DFT results

monoclinic Sc₂GeO₅ [C2/c, monoclinic], +2% uniaxial strain parallel to [010]
functional: r2SCAN+rVV10
remark: doubtful
harmonic average of the effective mass of holes over crystal directions: 2.681 m_0